Simulation summary

| compound | system | theory | remark | soft TO mode frequency for E ∥ a [1/cm] | soft-mode frequency along the b axis [1/cm] | wavenumber of the soft transverse optical phonon polarised along c [1/cm] | relative contribution of the soft mode to the lattice dielectric constant along a | soft-mode share of the b-axis lattice permittivity | fraction of the c-axis ionic permittivity due to the soft mode |
|---|---|---|---|---|---|---|---|---|---|
| SrTiO3–CaTiO3 perovskite superlattice with (111) orientation | 2/2 cation monolayers per period, unstressed, P1 phase, a ≤ b ≤ c in pseudocubic notation | PBEsol | the same calculation in r2SCAN+rVV10 missed its lab check; functionals disagree on whether it's polar; the cell is polar, so this may be a frozen ferroelectric's response; omits the quantum motion that keeps real SrTiO3 non-polar | 41 | 68 | 68 | 0.98 | 0.74 | 0.16 |
| SrTiO3 perovskite | (111) film clamped to the lattice of BaSnO3, space group Cc, pseudocubic axes a ≤ b ≤ c | LDA | the same calculation in r2SCAN+rVV10 missed its lab check; the cell is polar, so this may be a frozen ferroelectric's response; r2SCAN+rVV10 missed a lab check of how strain shifts anatase's soft mode; omits the quantum motion that keeps real SrTiO3 non-polar | 126 | 78 | 78 | 0.29 | 0.26 | 0.25 |
| rutile TiO2 supercell (8 formula units) with 1 Zr substituting for Ti | (101) layer lattice-matched to SnO2 by in-plane strain, P1 symmetry, axes labeled as in ideal rutile | PBEsol | the same calculation in r2SCAN+rVV10 missed its lab check; for one orientation of the dopants; the cell is polar, so this may be a frozen ferroelectric's response; r2SCAN+rVV10 missed a lab check of how strain shifts anatase's soft mode; undoped rutile TiO2 comes out much too soft | 77 | 107 | 94 | 0.11 | 0.33 | 0.29 |
| SrTiO3 (perovskite, 4 f.u. cell, 3 Ba in place of Sr) | lowest arrangement found, (001) film clamped to the lattice of SrMoO3, space group Pm, pseudocubic axes a ≤ b | PBEsol | the same calculation in r2SCAN+rVV10 missed its lab check; for one orientation of the dopants; the cell is polar, so this may be a frozen ferroelectric's response; r2SCAN+rVV10 missed a lab check of how strain shifts anatase's soft mode; omits the quantum motion that keeps real SrTiO3 non-polar | 124 | 124 | 157 | 0.10 | 0.10 | 0.25 |
| rutile-structured TiO2 | (100) film strained 25% of the way to the lattice of WO2, space group Pnnm, the ideal rutile cell's axes | LDA | the same calculation in r2SCAN+rVV10 missed its lab check; r2SCAN+rVV10 missed a lab check of how strain shifts anatase's soft mode; undoped rutile TiO2 comes out much too soft | 140 | 126 | 143 | 0.97 | 0.98 | 1 |
| TiO2/HfO2 superlattice (rutile phase, (100) stacking) | alternating 3 and 3 cation layers, zero stress, space group P2, axes of the ideal rutile cell | r²SCAN+rVV10 | this method missed its lab check; the cell is polar, so this may be a frozen ferroelectric's response; undoped rutile TiO2 comes out much too soft | 214 | 195 | 267 | 0.34 | 0.67 | 0.53 |
| rutile TiO2 supercell (16 formula units) with 1 Sn substituting for Ti | stress-free, space group Fmmm, the ideal rutile cell's axes a ≤ b | LDA | the same calculation in r2SCAN+rVV10 missed its lab check; functionals disagree on whether it's polar; undoped rutile TiO2 comes out much too soft | 57 | 57 | 74 | 0.23 | 0.23 | 0.35 |
| perovskite CaTiO3 supercell of 8 formula units with 2 Ti replaced by Ga and 1 O removed | lowest in energy of the configurations tested, no applied stress, space group Pm, referred to pseudocubic axes a ≤ b ≤ c | PBEsol | the same calculation in r2SCAN+rVV10 missed its lab check; the cell is polar, so this may be a frozen ferroelectric's response | 103 | 121 | 68 | 0.12 | 0.39 | 0.44 |
| rutile TiO2 with 2 Al_Ti and 1 V_O per 8-f.u. cell | pseudomorphic (001) film on RuO2, lowest-energy arrangement identified, monoclinic Cm, parent rutile axes, a ≤ b | LDA | the same calculation in r2SCAN+rVV10 missed its lab check; r2SCAN+rVV10 missed a lab check of how strain shifts anatase's soft mode; undoped rutile TiO2 comes out much too soft | 115 | 115 | 152 | 0.12 | 0.12 | 0.54 |
| zinc- and tantalum-doped TiO2 anatase (1 Zn and 2 Ta in place of titanium in 8 formula units) | lowest-energy ordering found, mechanically free, monoclinic Cm, ideal anatase axes chosen so that a ≤ b | r²SCAN+rVV10 | this method missed its lab check | 52 | 121 | 294 | 0.12 | 0.15 | 0.18 |
| SrTiO3 (perovskite, 4 f.u. cell, 1 Zr in place of Ti) | P1 phase, (110) film, biaxial strain of -2%, a ≤ b in pseudocubic notation | PBEsol | the same calculation in r2SCAN+rVV10 missed its lab check; for one orientation of the dopants; the cell is polar, so this may be a frozen ferroelectric's response; r2SCAN+rVV10 missed a lab check of how strain shifts anatase's soft mode; omits the quantum motion that keeps real SrTiO3 non-polar | 51 | 132 | 78 | 0.10 | 0.15 | 0.75 |
| TiO2/SnO2 superlattice (rutile phase, (001) stacking) | 3 and 1 cation planes in turn, stress-free, space group Imma, the ideal rutile cell's axes a ≤ b | PBEsol | the same calculation in r2SCAN+rVV10 missed its lab check; undoped rutile TiO2 comes out much too soft | 74 | 74 | 72 | 0.71 | 0.71 | 0.78 |
| rutile TiO2 supercell (8 formula units) with 1 Ge substituting for Ti | P-1 film in (101) orientation, in-plane lattice locked to RuO2, ideal rutile coordinate system | PBEsol | the same calculation in r2SCAN+rVV10 missed its lab check; r2SCAN+rVV10 missed a lab check of how strain shifts anatase's soft mode; undoped rutile TiO2 comes out much too soft | 78 | 78 | 103 | 0.27 | 0.20 | 0.45 |
| Sc/F co-doped SrHfO3 perovskite (1 Sc replacing Hf and 1 F replacing O per 8 f.u.) | most stable configuration found, fully relaxed, P1 symmetry, pseudocubic a ≤ b ≤ c | r²SCAN+rVV10 | this method missed its lab check | 241 | 134 | 226 | 0.18 | 0.16 | 0.12 |
| rutile-structured TiO2 | (100) film at -3% biaxial strain, space group Pnnm, the ideal rutile cell's axes | r²SCAN+rVV10 | this method missed its lab check; r2SCAN+rVV10 missed a lab check of how strain shifts anatase's soft mode; undoped rutile TiO2 comes out much too soft | 130 | 163 | 180 | 0.98 | 0.96 | 1 |
| rutile TiO2 with 2 Mg for Ti and 4 Ta for Ti in 12 formula units | lowest arrangement found, stress-free, space group Cmmm, the ideal rutile cell's axes a ≤ b | r²SCAN+rVV10 | this method missed its lab check; undoped rutile TiO2 comes out much too soft | 67 | 67 | 109 | 0.46 | 0.46 | 0.63 |
| a (110) superlattice of rutile TiO2 and SnO2 | 1 and 3 cation planes in turn, stress-free, space group Pm, the ideal rutile cell's axes a ≤ b | r²SCAN+rVV10 | this method missed its lab check; undoped rutile TiO2 comes out much too soft | 245 | 245 | 68 | 0.25 | 0.25 | 0.42 |
| KNbO3 perovskite | P4mm film in (001) orientation, strained -3% along both in-plane directions, a ≤ b in the pseudocubic basis | r²SCAN+rVV10 | this method missed its lab check; the cell is polar, so this may be a frozen ferroelectric's response; r2SCAN+rVV10 missed a lab check of how strain shifts anatase's soft mode | 136 | 136 | 193 | 0.89 | 0.89 | 0.18 |
| NaTaO3 perovskite | P21/m film in (001) orientation, strained +1% along both in-plane directions, a ≤ b in the pseudocubic basis | r²SCAN+rVV10 | this method missed its lab check; r2SCAN+rVV10 missed a lab check of how strain shifts anatase's soft mode; the soft mode is very sensitive to the pseudopotentials | 84 | 28 | 28 | 0.90 | 0.96 | 0.24 |
| PbTiO3 perovskite | (001) film at +3% biaxial strain, space group Pmc21, pseudocubic axes a ≤ b | PBEsol | the same calculation in r2SCAN+rVV10 missed its lab check; functionals give different space groups; the cell is polar, so this may be a frozen ferroelectric's response; r2SCAN+rVV10 missed a lab check of how strain shifts anatase's soft mode | 72 | 72 | 78 | 0.44 | 0.44 | 0.64 |
| neodymium- and tantalum-doped TiO2 anatase (1 Nd and 1 Ta in place of titanium in 8 formula units) | lowest in energy of the arrangements tried, cell shape and volume relaxed, space group P1, parent anatase cell axes with a ≤ b | r²SCAN+rVV10 | this method missed its lab check; the cell is polar, so this may be a frozen ferroelectric's response | 245 | 85 | 350 | 0.24 | 0.11 | 0.14 |
| SrTiO3 (perovskite, 8 f.u. cell, 7 Ba in place of Sr) | one special quasirandom structure relaxed to zero stress, space group R3m, pseudocubic a ≤ b ≤ c | r²SCAN+rVV10 | this method missed its lab check; the cell is polar, so this may be a frozen ferroelectric's response; omits the quantum motion that keeps real SrTiO3 non-polar | 171 | 171 | 171 | 0.13 | 0.13 | 0.13 |
| rutile-structured TiO2 | (100) film clamped to the lattice of RuO2, space group Pnn2, the ideal rutile cell's axes | LDA | the same calculation in r2SCAN+rVV10 missed its lab check; the cell is polar, so this may be a frozen ferroelectric's response; r2SCAN+rVV10 missed a lab check of how strain shifts anatase's soft mode; undoped rutile TiO2 comes out much too soft | 161 | 170 | 206 | 0.92 | 0.91 | 0.98 |
| perovskite SrTiO3 with 1 Si for Ti in 4 formula units | stress-free, space group P4/m, pseudocubic axes a ≤ b ≤ c | r²SCAN+rVV10 | this method missed its lab check; omits the quantum motion that keeps real SrTiO3 non-polar | 111 | 111 | 154 | 0.31 | 0.31 | 0.53 |